When the strontium lead titanium oxide Sr2PbTiO6 (P4/mmm) is calculated with SCAN, the effective mass of electrons is 0.22 mₑ.

When the hafnium tantalum niobium carbide HfTa2NbC4 (Cmmm) is calculated with r2SCAN+rVV10, the DOS near EF (about ±0.2 eV) is 0.295 states/eV per atom.

We ran PET-MAD-S 1.6 (machine-learned potential) on Cd2GeHfO6 (R3) and found that its elastic modulus C44 is 39.17 GPa, its Poisson's ratio from the Hill-averaged bulk and shear moduli is 0.347, its polycrystalline longitudinal sound velocity is 5.481 km/s, its polycrystalline transverse sound velocity is 2.655 km/s and its Debye characteristic temperature from elastic data is 386.3 K.

We ran rev-vdW-DF2 on wurtzite aluminum nitride (P6_3mc) (+2.4% biaxial strain in the (0001) plane) and found that its calculated energy band gap is 3.66 eV. Measurements on unstrained AlN (2H, P63mc) find a band gap of 6.2 eV (300 K).

We ran r2SCAN+rVV10 on Nb2O5 (niobium(V) oxide) (Cmmm) and found that its calculated energy band gap is 1.97 eV. Experimentally, Nb2O5 (amorphous) has a band gap of 3.4 eV.

We ran PET-OMat-S (machine-learned potential) on Cd2SeTe (R3m) (+1.5% biaxial strain in the (0001) plane) and found that its elastic strain energy is 3.223 meV per atom and its half-trace of the in-plane stress tensor (compression negative) is 1.028 GPa.

We ran DFT-PBEsol on BaCdSn2 (Amm2) and found that its cell volume per atom is 33.1 A^3/atom.

We ran DFT-PBEsol on the cadmium indium vanadium oxide Cd2InVO6 (C2/m) and found that its K0 is 179 GPa.

When ordered Cd0.25Zn0.75O (Amm2) is calculated with PBE+D4, the cell volume per atom is 13.8 A^3/atom.

We ran DFT-PBEsol on a nanosheet of SSb6Te8 (+2.4% biaxial strain in its plane) and found that its electron affinity is 4.72 eV.

When α-quartz silica is calculated with DFT-PBE, the K0 is 42 GPa. When it is measured, the bulk modulus is 37.7 GPa (alpha-quartz, single crystal, 298 K, adiabatic, ultrasonic interferometry).

When the Lu-Sc-Ga compound Lu2ScGa9 (P-3m1) is calculated with RPBE, the formation energy is -0.45 eV per atom.